Ti3CN2 (#164) was studied in r2SCAN meta-GGA, where its bulk modulus equals 285 GPa.